First-principles data

The initial uptake of tetrakis(ethylmethylamido)hafnium after the inhibitor acetic acid (100 Pa; a full layer wherever it stays) on clean W(110) compared with amorphous SiO2 with an OH density of 4.1 nm⁻² (precursor partial pressure 10 Pa) was studied in transition-state theory on optB88-vdW//r²SCAN+rVV10 (no better than guessing on published processes) (remark: r2SCAN+rVV10 missed its lab check on sticking probabilities; first steps on ideal surfaces, not a film's selectivity; one patch of a glass that a learned potential made; the slab has a lower form; this approach missed its lab check on selectivity; uptake on SiO2 is rough; uptake on W(110) is rough), where its log10 of the uptake selectivity for W(110) over SiO2 (ratio of rates) at 150 °C equals -42.6.
The reaction Cl* + H* → HCl(g) (recombinative desorption) at neighbouring atoms of two dimers in one row (Si-Cl and Si-H) on Si(001)-2×1 with H background coverage around the reaction site and one Ge surface atom at the nearest like site not bonded to that site (cell cross-section 2.36 nm² parallel to the surface) was studied in HSE06-D3(BJ)//r²SCAN+rVV10 with a CCSD(T) cluster correction (remark: r2SCAN+rVV10 missed its lab check on barriers; a lower path may exist; the saddle may be that of another motion), where its activation barrier equals 3.23 eV, its activation energy of the reverse reaction starting from the adsorbed products equals 0.04 eV and its overall kinetic barrier for reaction and desorption (largest cumulative climb between any state and a later one) equals 3.23 eV.
an orthorhombic (Pca2_1) HfO2(001) ferroelectric capacitor with Ta-terminated TaN(111) electrodes at zero bias (8 cation layers thick, TaN (NaCl structure) strained to the film's in-plane lattice, single-domain state, abrupt interfaces, polarization zero at cubic fluorite) was studied in PBEsol on r²SCAN+rVV10 geometries (remark: not checked against measurements; an electrode reconstructed), where its out-of-plane internal field E_int in the film (positive if parallel to the polarization) equals 3.5 MV/cm.
The etch step CHF3(g) → CHF2 (on 1 O and 1 Ti) + F (on 1 Ti) (CHF3 breaking its C-F bond) on bare anatase TiO2(101) (simulation cell with a 1.16 nm² cross-section parallel to the surface) was studied in HSE06-D3(BJ)//r²SCAN+rVV10 (remark: not checked against measurements), where its initial-state adsorption energy E_ads (negative values indicate binding) equals -0.44 eV and its ΔE_rxn (separated reactants → product) equals -1.17 eV.
a free-standing (011) slab of monoclinic (P21/c) HfO2 with 8 cation layers (surface loading of 1 HF for every 37 Å² of each face) was studied in one-shot HSE06 on r²SCAN+rVV10 orbitals and geometries (remark: this method missed its lab check; sensitive to the arrangement of H; the k-mesh can miss a band edge), where its ionisation energy from the bulk band edge (mean of both faces) equals 8.36 eV.
Within a collision-limit estimate on r²SCAN-D4//PBE0-D3(BJ) with Lindemann falloff, the gas-phase reaction Rh(hfac)(CO)2 → Rh(hfac)(CO) + CO (hfac: hexafluoroacetylacetonate) (remark: not checked against measurements) is found to have an upper-limit log10 k (k in s⁻¹) at 300 °C with 100 Pa of N2 as bath gas of -3.6.
Within RPBE ΔSCF on r²SCAN+rVV10 geometries, a surface Mo atom (bonded to 10 Mo, and to Cl and Ta of the adsorbate; 0.1 Å above the adsorbate-free surface's top heavy atom; one of 2 alike) beside the adsorbed product of the step TaCl5 → TaCl4* + Cl* on bare Mo(110) (coverage 0.89 per nm²) (remark: its lab check passed, but had no case like this; the product may have lower forms) is found to have a Mo 3d5/2 BE (vs. EF, one-point calibration to experiment) of 227.84 eV and a Mo 3d5/2 relative binding energy (substrate line set to zero) of -0.05 eV.
The reaction O-Hf(NEtMe)3* + H2O2 → O-Hf(NEtMe)2(OOH)* + HNEtMe (co-reactant's ligand exchange; following O-H* + Hf(NEtMe)4 → O-Hf(NEtMe)3* + HNEtMe; the grafted Hf is bonded to one O and one OH of the surface) on α-cristobalite SiO2(101) with single silanols (one OH per surface Si) at 4.9 per nm² (cell cross-section 1.63 nm² parallel to the surface) was studied in transition-state theory on rev-vdW-DF2//r²SCAN+rVV10 (remark: r2SCAN+rVV10 missed its lab check on barriers; a barrierless path may exist), where its log10 k_ads→TS (k in s⁻¹) at 100 °C equals 11.2, its log10 k_ads→TS (k in s⁻¹) at 200 °C equals 11.4, its log10 k_ads→TS (k in s⁻¹) at 300 °C equals 11.5 and its log10 k_ads→TS (k in s⁻¹) at 400 °C equals 11.6.
Within HSE06 on r²SCAN+rVV10 geometries, an unsupported 2-cation-layer ZrO2 (001) slab cleaved from the tetragonal P42/nmc phase (indexed using lattice constants 3.6 × 3.6 × 5.2 Å, uncoated, variable-cell relaxation in plane, as-cut area basis) (remark: not checked against measurements; the k-mesh can miss a band edge) is found to have an E_vac − E_CBM(bulk) averaged over both faces of 2.95 eV.
Within scalar-relativistic CCSD(T), an isolated neutral Y–Ba atom pair (lowest electronic state found, head-on collision, vs. center-of-mass energy) (remark: not checked against measurements; less sure, as one determinant describes the pair poorly) is found to have a r_min at 1 eV of 2.578 Å and a r_min at 3 eV of 2.252 Å.
Within HISS, a Fe atom occupying a Ga lattice site (FeGa) in β-Ga2O3 (at the Ga site with 6 O neighbors (average distance 2.00 Å), spin moment 5 μB in the 0 charge state and 4 μB in the -1 charge state) (remark: the host also self-traps holes; this level is far from its measurements; such barriers missed their lab check, and real ones can be far lower) is found to have a classical hole-capture energy barrier from the crossing of the configuration-coordinate curves, initial charge -1 of 2.14 eV and a Marcus barrier height for hole trapping at the defect with charge -1 of 2.17 eV.
a (10-10)-cut slab of B4 (wurtzite, P63mc) AlN with 6 cationic layers and vacuum on both sides (3×2 surface cell, no adsorbates) was studied in r²SCAN+rVV10 (remark: not checked against measurements), where its film-center polar displacement along the bulk polar direction divided by the bulk polar displacement equals 100 %, its magnitude of the in-plane cation off-centering relative to the anions at the slab center equals 0.590 Å and its magnitude of the out-of-plane cation–anion polar displacement at the film center equals 0.000 Å.
The reaction N-H* + Ru(tmm)(CO)3 → N-Ru(CO)3(tmm·H)* (Ru(tmm)(CO)3 = tricarbonyl(trimethylenemethane)ruthenium) at a full inhibitor layer of HCOOH (bound by HCOOH + NH2* → CHO2* + NH3; 4.3 per nm²), less one molecule per cell, on amorphous Si3N4 with 4.3×10¹⁴ cm⁻² NH2 and 4.3×10¹⁴ cm⁻² NH (at a gas pressure of 10 Pa, in a 1.16 nm² simulation cell) was studied in transition-state theory on HSE06-D3(BJ)//r²SCAN+rVV10 (remark: not checked against measurements; from a constrained structure, not a true saddle; its edge-sharing tetrahedra may be unusually reactive; one patch of a glass that a learned potential made; the slab has a lower form; the true top may be higher; with estimated vibrations), where its lg(k/s⁻¹) for the reaction starting from the adsorbed state, 250 °C equals -0.4.
an isolated neutral Nb–Ru atom pair (lowest-energy electronic state found) was studied in scalar-relativistic r²SCAN, where its ε_HOMO(R = 0.7 Å) equals -3.49 eV, its ε_HOMO(R = 0.8 Å) equals -3.35 eV, its ε_HOMO(R = 0.9 Å) equals -3.15 eV, its ε_HOMO(R = 1 Å) equals -3.17 eV, its ε_HOMO(R = 1.1 Å) equals -3.20 eV and its ε_HOMO(R = 1.2 Å) equals -3.21 eV.
A surface Ga atom (bonded to 3 N, and to O of the adsorbate; level with the adsorbate-free surface's top heavy atom; Ga-N 1.85 to 1.96 Å, Ga-adsorbate O 1.90 Å) beside reacted acetylacetone (enol) (split into C5H7O2 (on Ga) and H (on N)) on clean GaN(10-10) surface (adsorbate coverage of 1.01 per nm²) was studied in HSE06 ΔSCF on r²SCAN+rVV10 geometries (remark: its lab check passed, but had no case like this; other products may be lower), where its Ga 2p3/2 relative binding energy (substrate line set to zero) equals 0.19 eV.
HfCl4 adsorbed on hydroxylated wurtzite ZnO(0001) with 5.6 bridging OH per nm² (non-dissociative adsorption, θ = 0.92 nm⁻²) was studied in HSE06-D3//r²SCAN+rVV10 (remark: not checked against measurements; the slab has an unscreened polarization field; a bond of the surface opens), where its electronic adsorption energy ΔE_ads, exothermic negative equals -4.12 eV.
Within scalar-relativistic r²SCAN, an isolated neutral Ca–Ga atom pair (lowest state found, referenced to the free atoms) (remark: not checked against measurements) is found to have a V(r = 1.1 Å) of 64.63 eV, a V(r = 1.2 Å) of 43.13 eV, a V(r = 1.3 Å) of 29.08 eV, a V(r = 1.4 Å) of 19.88 eV, a V(r = 1.5 Å) of 13.79 eV and a V(r = 1.6 Å) of 9.690 eV.
SiCl2I2 on the Si-terminated C49-TiSi2(021) surface (a < c < b) was studied in detailed balance with unit sticking on rev-vdW-DF2 (remark: this method missed its lab check on binding energies), where its log10(k_des/s⁻¹) at 200 °C equals 10.8, its log10(k_des/s⁻¹) at 300 °C equals 11.8 and its log10(k_des/s⁻¹) at 400 °C equals 12.4.
The etch step (*Ge)2(*GeH)GeH + HF(g) + H2O(g) → (*Ge)2GeHF + *GeH2 + H2O(g) (HF breaking the Ge-Ge dimer bond, with H2O as the proton's relay) on hydrogen-passivated Ge(100)-2×1 surface with one hydrogen atom on each dimer atom (computational cell spanning 1.28 nm² in the surface plane) was studied in HSE06-D3(BJ)//r²SCAN+rVV10 (remark: r2SCAN+rVV10 missed its lab check on barriers), where its activation energy Ea with respect to the adsorbed reactant state equals 1.58 eV, its relative TS energy (separated reactants = 0) equals 0.86 eV and its reverse barrier height measured from the adsorbed product state equals 1.40 eV.
Within CCSD(T)//ωB97X-D3(BJ), the gas-phase dissociative electron attachment e⁻ + SiFBr → SiBr + F⁻ (remark: not checked against measurements) is found to have a reaction threshold energy from thermochemistry at 0 K of 2.91 eV.
Within a collision-limit estimate on PBE0-D3(BJ), the gas-phase reaction Ta(SiMe3)F4 → TaF4 + SiMe3 (remark: not checked against measurements) is found to have an upper limit of log10 k∞ (k∞ in s⁻¹) at 200 °C of -7.1, an upper limit of log10 k∞ (k∞ in s⁻¹) at 300 °C of -2.6 and an upper limit of log10 k∞ (k∞ in s⁻¹) at 400 °C of 0.6.
CH2NC(CH3)NC adsorbed on Ni-terminated δ-Ni2Si(100) (axes b < a < c) was studied in rev-vdW-DF2, where its total net Bader charge summed over the adsorbate atoms equals -0.46 e, its adsorption-induced work function change at a coverage of one adsorbate per 1.05 nm² equals -0.38 eV and its highest adsorbate normal-mode frequency (harmonic approximation) equals 3051 1/cm.
zincblende Al0.75Sc0.25N with 18.8% Ge and 6.25% charge-compensating vacancies on the cation sublattice (0 GPa, Al24Sc12Ge9N48 quasirandom supercell, single configuration) was studied in r2SCAN (remark: not checked against measurements), where its total energy difference with respect to the wurtzite phase equals 65.3 meV per formula unit.
Within transition-state theory on optB88-vdW//r²SCAN+rVV10, the reaction CHO2* + H2O → HCOOH + OH* at a full inhibitor layer of HCOOH (bound by HCOOH → CHO2* + ½ H2; 6.7 per nm²) on bare Cu(111) (1.48 nm² cell, gas at 10 Pa) (remark: r2SCAN+rVV10 missed its lab check on layers' densities and losses; includes a rearrangement of the surface) is found to have an Arrhenius activation energy Ea with the adsorbed state as initial state, T = 250 °C of 0.30 eV and a lg(k/s⁻¹) for the reaction starting from the adsorbed state, 250 °C of 10.4.
the electron-induced loss of a singly charged iodine cation from gas-phase GeClI leaving neutral GeCl and 2 free electrons was studied in ωB97M-V//ωB97X-D3(BJ) (remark: not checked against measurements), where its reaction threshold energy from thermochemistry at 0 K equals 12.97 eV.
Within TASK, C40 NbSi2 (space group P6222) (remark: not checked against measurements) is found to have a G/A (ballistic) across (0001) of 0.344 ×10¹⁵ S/m², a G/A (ballistic) across (10-10) of 0.352 ×10¹⁵ S/m², a G/A (ballistic) across (11-20) of 0.366 ×10¹⁵ S/m², a G/A (ballistic) across (10-11) of 0.378 ×10¹⁵ S/m² and an orientation-averaged ballistic conductance per unit area of 0.371 ×10¹⁵ S/m².
Within r²SCAN+rVV10, the band of the skeletal bend at CH bonded to two C and Ru (mixed with the skeletal bend at C bonded to two C and N; 2 modes per cell) at the reacting site after the step aniline → NHPh* + H* (aniline dissociates at a bond to H) on bare Ru(0001) (1.0 nm² cell) (remark: such values missed their lab check in r2SCAN+rVV10; the product may have lower forms) is found to have a harmonic vibrational frequency (intensity-weighted average) of 559 1/cm and a harmonic vibrational frequency upon H-to-D isotopic substitution of 521 1/cm.
gaseous IrCp(C2Me2)(CO)⁺ (doublet, cation of: (2-butyne)(carbonyl)(cyclopentadienyl)iridium) was studied in ωB97X-D3(BJ), where its zero point energy (ZPE) equals 4.924 eV.
Within HSE06 (partly with r²SCAN force constants) + T-matrix, interstitial Cu in zinc-blende InAs (space group F-43m) (charge +1) (remark: not checked against measurements; the defect's scattering is probably a little low; a weak resonance can come from the cell's size; rough, as an atom is too loosely held to be harmonic) is found to have a phonon frequency at the scattering resonance of 0.56 THz.
the reaction Ta(N(CH3)2)4(NH)* → Ta(N(CH3)2)4* + NH* on N-terminated ε-TaN(10-11) was studied in RPBE//rev-vdW-DF2 (remark: no saddle was found on the path), where its barrier along the proposed path, relative to the adsorbed reactant equals 0.40 eV.
gaseous InCl2I (name: dichloroiodoindium) was studied in ωB97M-V//ωB97X-D3(BJ), where its In(5s) character of the attached electron's orbital at the anion's equilibrium geometry equals 37 %, its In(5p) character of the attached electron's orbital at the anion's equilibrium geometry equals 20 %, its Cl(3p) character of the attached electron's orbital at the anion's equilibrium geometry equals 19 %, its I(5p) character of the attached electron's orbital at the anion's equilibrium geometry equals 17 %, its portion of the geometry-optimised anion's extra-electron orbital falling outside the shells occupied in the free atoms equals 7 % and its excess-electron orbital RMS radius (optimised anion) equals 2.3 Å.
polar orthorhombic (Pca21) ZrO2 with Gd on 6.25% of the cation sites and compensating vacancies on 1.56% of the O sites ((001) film at -2% biaxial strain, one quasi-random Zr30Gd2O63 cell, lowest unconstrained path found for polarization reversal in 32 formula units) was studied in r²SCAN+rVV10 (remark: not checked against measurements), where its barrier height for polarization switching equals 20.1 meV per formula unit.